Cd2Se3Zn(1 1 0) surface (Cmc2_1), 4.1 Å film; HSE12; electron affinity: 3.20 eV
S5TeZr3, P(S) defect (site 1 of 2) in a sheet, 1 in 20; r2SCAN+D3(BJ); theoretical widest gap near the Fermi level: 1.007 eV; theoretical gap between filled and empty levels: 0.000 eV
LaCuGe2 (Cmcm), (001) surface, 8.4 Å film; r2SCAN; mean distance to the nearest neighbour: 2.607 Å; distance between the film's outermost nuclei: 6.460 Å; shortest distance between two atoms: 2.403 Å
scheelite-type barium tungstate (I4_1/a), Mg(W) defect, 12.5% Mg; r2SCAN; lattice constant a: 5.668 Å; lattice constant c: 12.73 Å; mean distance from the doped site to its 4 nearest neighbours: 1.967 Å; change in volume per atom: 1.254 %
Cl5Rb2STa (I4mm); HSE06; theoretical widest gap near the Fermi level: 3.369 eV; theoretical gap between filled and empty levels: 3.369 eV
α-diplatinum silicide; optB88-vdW; theoretical band gap: 0.00 eV
CuFrO(1 0 0) surface (Cmcm), 15.2 Å film; LDA (remark: doubtful: it includes the strain energy of another functional's geometry); surface energy: 0.26 J/m²
Mo8CP3 (P422); PBEsol; theoretical band gap: 0.00 eV
AgBaGaMg2 (I4mm); r2SCAN; bulk modulus: 39 GPa
Bi2PtSr6 (P-62m); PET-OMat-S (machine-learned potential) (remark: without LO-TO splitting); highest zone-center phonon: 140 cm⁻¹
chalcopyrite CuAlSe2 (I-42d), Sb substituting for Al, 1 in 8; r2SCAN; lattice constant a: 5.634 Å; lattice constant c: 11.22 Å; mean distance from the doped site to its 4 nearest neighbours: 2.742 Å; change in volume per atom: 2.961 %
CdPb2S5Sn2(11-20) surface (R-3m), 6.1 Å film; HSE06; theoretical smallest direct gap: 0.553 eV
AsCuZn (F-43m), Ga(Zn) defect, 1 in 8; HSE03; density of states within about 0.4 eV of the Fermi level: 0.201 states/eV per atom
Ag6AuZn2 (C2/m); PBEsol; formation energy: -0.07 eV per atom
AuCa2Pd(1 1 0) surface (Fm-3m), 12.5 Å film; BEEF-vdW; work function: 3.07 eV
AsIr2La2P3Ru2 (C2); PBEsol; volume: 17.8 Å³ per atom